Compound; Symmetry; Case; Method; Remark; Isotropic hyperfine constant a(²⁹Si) [MHz]; Axial spin-dipolar term b of the ²⁹Si A-tensor (A∥ = a_iso + 2b) [MHz]
diamond cubic Si; -; O_{i}-S_{Si} complex, charge +1, spin 1/2, about C1 symmetry, nucleus: Si with 4 Si at 2.35 to 2.36 Å, 3.66 Å from the atom with the most spin; HSE06; the isotropic part lacks core polarization; -31.3; -2.35
β-Si3N4; P63/m; O_{i}-O_{i} complex, charge -1, spin 1/2, about C1 symmetry, nucleus: Si with 4 N at 1.72 to 1.74 Å, 2.61 Å from the atom with the most spin; PBEsol on HSE06 geometries; the isotropic part lacks core polarization; -52.0; -4.72
4H-SiC; P63mc; interstitial F next to interstitial F, 4H polytype, charge -1, spin 1/2, about Cs symmetry, nucleus: Si with 4 C at 1.85 to 1.89 Å, 4.41 Å from the atom with the most spin; r²SCAN on HSE06 geometries; "this charge is never the stable one; the isotropic part lacks core polarization"; -8.82; -1.19
α-quartz SiO2; P3221; point defect Pt_{i}, charge -1, spin 1/2, about C1 symmetry, nucleus: Si with 4 O at 1.66 to 1.86 Å and 1 Pt at 2.20 Å, 2.2 Å from the atom with the most spin; DD-PBE0 on HSE06 geometries; "this charge is never the stable one; the isotropic part lacks core polarization"; -109; -7.26